First-principles data

Formula; System; Theory; Remark; Result
clean W(110); "reaction Ru(EtCp)2 → C14H17Ru* + H* (by C-H scission; Ru(EtCp)2 = bis(ethylcyclopentadienyl)ruthenium) at a full inhibitor layer of aniline (bound by aniline → C6H6N* + ½ H2; 2.0 per nm²), simulation cell cross-section 1.48 nm²"; rev-vdW-DF2//r2SCAN+rVV10; not checked against measurements; "transition-state energy (relative to the separated reactants) -0.28 eV; activation barrier (from the adsorbed state) 0.67 eV; shift of the transition-state energy by the inhibitor (inhibited less uninhibited surface, each at its best site) 3.18 eV; reaction energy (from the separated reactants to the adsorbed products) -1.13 eV"
interstitial C at the asymmetric 22° grain boundary (10 -9 -1 7)/(5 -11 6 7) in hcp Ru; site ranked 63 of 101 from the most stable by a learned potential, 0.84 solute atoms per nm²; r2SCAN + Landauer transport; this method missed its lab check on pure metals' clean boundaries; "specific resistance added to the clean boundary's -0.001 fΩ m²; specific resistance 0.662 fΩ m²; mean electron reflection probability (incident from the (10 -9 -1 7) grain) 50.7 %; mean electron reflection probability (incident from the (5 -11 6 7) grain) 51.8 %; Landauer conductance per area 0.7747 ×10¹⁵ S/m²"
a free-standing (100) film of 4 cation layers cut from rock salt (Fm-3m) GaN; bare; r2SCAN+rVV10; not checked against measurements; "spacing between cation layers 1 and 2 (counted from the surface, mean of both faces) 2.053 Å; spacing between cation layers 2 and 3 (counted from the surface, mean of both faces) 2.130 Å"
single Ru adatom at a close-packed step of Rh(100); -; DFT-PBEsol; "the same calculation in r2SCAN+rVV10 missed its lab check on metal adatoms; functionals disagree on its spin"; adsorption energy at the step's foot, from the free atom (negative if bound) -6.805 eV